Crystal  Symmetry  System  Method  Remark  Result
Pt4NiCu5  C2/m  -  LDA  -  mean density of states in a window of roughly ±0.2 eV centred on E_F 0.993 states/eV per atom; max. atomic spin moment m_s 0.005 Bohr magnetons
orthorhombic WTe3  Cmcm, #63  -  rVV10  -  mean density of states in a window of roughly ±0.2 eV centred on E_F 0.445 states/eV per atom
hexagonal Zr6CrSb2  P-62m, #189  -  r2SCAN+rVV10  -  mean density of states in a window of roughly ±0.2 eV centred on E_F 0.838 states/eV per atom
orthorhombic CuBi  Pmma, #51  -2% biaxial strain in the (001) plane  rev-vdW-DF2  doubtful  mean density of states in a window of roughly ±0.2 eV centred on E_F 0.333 states/eV per atom
tetragonal V5RuGe2  P-4m2, #115  -2.4% uniaxial strain along [100], other dimensions held  AM05  -  mean density of states in a window of roughly ±0.2 eV centred on E_F 0.552 states/eV per atom
hexagonal MgCuSe2  P-6m2, #187  -  WC  -  mean density of states in a window of roughly ±0.2 eV centred on E_F 0.436 states/eV per atom; avg. Fermi velocity v_F 3.828 10⁵ m/s
trigonal InB2P2Sb  P3m1, #156  on the lattice of GaB2P2Sb  HSE06  -  mean density of states in a window of roughly ±0.2 eV centred on E_F 0.064 states/eV per atom
orthorhombic Ru3Zn  Imm2, #44  -  PBEsol  -  mean density of states in a window of roughly ±0.2 eV centred on E_F 1.000 states/eV per atom; avg. Fermi velocity v_F 2.978 10⁵ m/s